Computed values

grain boundary diffusion of Y along the Σ5 (210)[001] symmetric tilt grain boundary in fcc Rh; r²SCAN (remark: this method missed its lab check); E(substitutional Y) − E(most stable Y state there): 0.56 eV; relative energy of the substitutional Y–vacancy pair on Rh sites, referenced to the most stable Y state there: 0.00 eV; relative energy of the Y interstitial or interstitialcy, referenced to the most stable Y state there: 1.57 eV